DFT results

O<sub>4</sub>TaTi [Pmn2<sub>1</sub>, #31] by LDA → net spin moment 0.04 μ_B/atom
AlCoCu [P3m1, #156] by PBEsol → net spin moment 0.33 μ_B/atom
Fe<sub>4</sub>P<sub>2</sub>Sc [P4<sub>2</sub>/mnm, #136] by PBE → net spin moment 0.53 μ_B/atom
Ni<sub>3</sub>Pt [C2/m, #12], +1% uniaxial strain along [001] by PBE → net spin moment 0.60 μ_B/atom; vs experimental value: unstrained Ni0.75Pt0.25 (alloy): saturation moment per atom = 0.44 μB
Nb2WVO8 [C2/m] by HSE06 (remark: not the ground state) → net spin moment 0.29 μ_B/atom
CoF<sub>6</sub>Ti [P4/mmm, #123], P4/mmm order with 67% unlike pairs by PBEsol → net spin moment 0.38 μ_B/atom
CsVO<sub>3</sub> (cesium metavanadate) [Pbcm, #57] by PBE+U → net spin moment 0.00 μ_B/atom
Co4InAl [P-6m2] by LDA → net spin moment 0.52 μ_B/atom
Co<sub>4</sub>HfNi<sub>4</sub>Zr [Cmmm, #65] by PBEsol → net spin moment 0.61 μ_B/atom
KMnSe2 [R3m] by LDA (remark: not the ground state) → net spin moment 0.96 μ_B/atom
Cr<sub>3</sub>O<sub>7</sub>P [R3m, #160] by PBE+U → net spin moment 0.82 μ_B/atom
WMn3O8 [C2/m] by r2SCAN → net spin moment 0.39 μ_B/atom
Fe<sub>9</sub>PdPt<sub>2</sub> [P4/mmm, #123], +4.5% biaxial strain in the (100) plane by BLYP → net spin moment 2.18 μ_B/atom
VOSe [Pmn21] by RPBE → net spin moment 0.41 μ_B/atom
VHfS2Se2, sheet by PBE → net spin moment 0.18 μ_B/atom
Al<sub>2</sub>CrMn [Fm-3m, #225], on the lattice of MnCrGa2 by r2SCAN+rVV10 → net spin moment 1.18 μ_B/atom
Cu<sub>3</sub>KMnS<sub>4</sub> [P-43m, #215], -0.75% biaxial strain in the (001) plane by PBEsol → net spin moment 0.33 μ_B/atom
monoclinic manganese metavanadate, -2% biaxial strain in the (010) plane by PBEsol → net spin moment 0.55 μ_B/atom
Ni<sub>2</sub>Pt [I4/mmm, #139] by LDA → net spin moment 0.54 μ_B/atom
CuIrNi [Fmm2, #42] by r2SCAN (remark: doubtful) → net spin moment 0.45 μ_B/atom
Sr2RuFeO6 [Fm-3m] by r2SCAN → net spin moment 0.80 μ_B/atom
V₃CoLiO₈ [C2/m, monoclinic] by r2SCAN → net spin moment 0.38 μ_B/atom
1T-lithium vanadium disulfide by PBE (remark: not the ground state) → net spin moment 0.50 μ_B/atom
Sc3V3Tl2C2 [P-4m2], +0.5% biaxial strain in the (110) plane by LDA → net spin moment 0.28 μ_B/atom
zinc-blende vanadium nitride by PBE (remark: doubtful) → net spin moment 0.49 μ_B/atom
MnO (manganese(II) oxide) [I-4m2, #119], +1.5% biaxial strain in the (001) plane, other dimensions held by PBE+U → net spin moment 0.00 μ_B/atom
Ga<sub>2</sub>MnRu [P4/mmm, #123] by MS2 → net spin moment 0.69 μ_B/atom
B2 CoTi [Pm-3m] by r2SCAN → net spin moment 0.43 μ_B/atom
O<sub>4</sub>TaV [I4<sub>1</sub>md, #109], -2% biaxial strain in the (001) plane by LDA → net spin moment 0.33 μ_B/atom
C<sub>5</sub>CrTa<sub>3</sub>V [R3m, #160] by r2SCAN → net spin moment 0.19 μ_B/atom
perovskite sodium manganese trifluoride by r2SCAN → net spin moment 0.00 μ_B/atom
ScFe2Al2O7 [C2/c] by PBE+U → net spin moment 0.75 μ_B/atom